Calculations on triclinic EuH$_{6}$S$_{4}$O$_{16}$ (P$\bar{1}$) with r²SCAN+rVV10 yield a μ$_{0M}$ of 0.26 T.
Calculations on triclinic Co$_{2}$Bi$_{11}$O$_{20}$ (P1) with r²SCAN+U yield a μ$_{0M}$ of 0.022 T.
With DFT-r2SCAN, we obtain for Na3Zn2PdO6 (C2/m) a μ$_{0M}$ of 0.091 T and a degree of spin polarisation at the Fermi energy of -99 %.
With r²SCAN+U, we obtain for monoclinic V$_{5}$MnO$_{12}$ (C2) a μ$_{0M}$ of 0.38 T.
Calculations on rhombohedral VHf$_{3}$Te$_{8}$ (R$\bar{3}$m) with r²SCAN+rVV10 yield a μ$_{0M}$ of 0.058 T and a degree of spin polarisation at the Fermi energy of 59 %.
With DFT-r2SCAN, we obtain for FePd3Cu2 (Cmmm) a μ$_{0M}$ of 0.58 T and a degree of spin polarisation at the Fermi energy of -60 %.
With DFT-r2SCAN, we obtain for rhombohedral Gd$_{2}$S$_{3}$O$_{12}$ (R$\bar{3}$c) a μ$_{0M}$ of 0.54 T.
Calculations on monoclinic Cs$_{3}$PuP$_{2}$O$_{8}$ (C2/m) with r²SCAN+U yield a μ$_{0M}$ of 0.23 T.
With r²SCAN+U, we obtain for orthorhombic SnCu$_{3}$F$_{8}$ (C222) a μ$_{0M}$ of 0.066 T and a degree of spin polarisation at the Fermi energy of -100 %.
With DFT-r2SCAN, we obtain for tetragonal MnVTiN (I4mm) a μ$_{0M}$ of 0.17 T and a degree of spin polarisation at the Fermi energy of 49 %.
With DFT-r2SCAN, we obtain for MnNi3 (C2/m) a μ$_{0M}$ of 1.48 T and a degree of spin polarisation at the Fermi energy of -60 %. Measurements on MnNi3 (Cu3Au(L1_2) type, ordered, Pm-3m) find a saturation magnetisation of 1.09 T (extrapolated to 0 K, highest reported value).
With DFT-r2SCAN, we obtain for orthorhombic Ni$_{10}$ZrY (Pmmm) a μ$_{0M}$ of 0.26 T and a degree of spin polarisation at the Fermi energy of -46 %.
Calculations on monoclinic Ga$_{2}$PtBa$_{8}$ (C2/m) with r²SCAN+rVV10 yield a μ$_{0M}$ of 0.011 T and a degree of spin polarisation at the Fermi energy of -6 %.
Calculations on tetragonal Pd$_{4}$TiLa$_{2}$Sb$_{3}$ (P$\bar{4}$m2) with DFT-r2SCAN yield a μ$_{0M}$ of 0.061 T and a degree of spin polarisation at the Fermi energy of -3 %.
Calculations on MnIBr2 (Cm) with r²SCAN+U+rVV10 yield a μ$_{0M}$ of 0.39 T and a degree of spin polarisation at the Fermi energy of 100 %.
Calculations on tetragonal CuPt$_{2}$Fe (I4/mmm) with DFT-r2SCAN yield a μ$_{0M}$ of 0.86 T and a degree of spin polarisation at the Fermi energy of -30 %.
With r²SCAN+rVV10, we obtain for monoclinic CrCoRbTe$_{3}$ (P2$_{1}$/m) a μ$_{0M}$ of 0.030 T and a degree of spin polarisation at the Fermi energy of 36 %.
With DFT-r2SCAN, we obtain for tetragonal AlFeV$_{2}$ (I4/mmm) a μ$_{0M}$ of 0.59 T and a degree of spin polarisation at the Fermi energy of -9 %.
Calculations on orthorhombic EuBF$_{4}$Cl (Pmn2$_{1}$) with DFT-r2SCAN yield a μ$_{0M}$ of 0.81 T.
With r²SCAN+rVV10, we obtain for triclinic C$_{16}$H$_{38}$Cl$_{2}$CuN$_{6}$O$_{8}$ (P$\bar{1}$) a μ$_{0M}$ of 0.020 T.
With DFT-r2SCAN, we obtain for monoclinic RuY$_{2}$La$_{2}$ (C2/m) a μ$_{0M}$ of 0.035 T and a degree of spin polarisation at the Fermi energy of 1 %.
Calculations on triclinic Mn$_{8}$CrZr$_{3}$ (P1) with DFT-r2SCAN yield a μ$_{0M}$ of 0.12 T and a degree of spin polarisation at the Fermi energy of 16 %.
With r²SCAN+U, we obtain for Li2NiCr3O8 (R-3m) a μ$_{0M}$ of 0.68 T and a degree of spin polarisation at the Fermi energy of 100 %.
Calculations on Mg14NiCrO16 (P4/mmm) with r²SCAN+U yield a μ$_{0M}$ of 0.21 T and a degree of spin polarisation at the Fermi energy of -12 %.